Calculated properties

1. BaPtIn3 (P4/nmm), (100) surface, 9.6 Å film: GGA-PBEsol E_surf 0.77 J m⁻²